Mg₂Hg₂S₃Se in R3m (ε_biax = -3% in the (112̄0) plane) was studied in HISS, where its calculated smallest direct gap equals 1.450 eV, its strain energy Es equals 12.69 meV/atom and its average of the two in-plane principal stresses (tension taken as positive) equals -2.703 GPa.
Ba₂ZrHfO₆ in P4/mmm was studied in HSE, where its calculated smallest direct gap equals 5.061 eV.
Within DD-r2SCANH, K₃VSe₄ in I4̄3m (using the Tl₃VSe₄ cell parameters) is found to have a calculated smallest direct gap of 2.668 eV.
Within vdW-DF-cx, Cs₂RbAlF₆ in Fm3̄m is found to have a calculated smallest direct gap of 6.960 eV.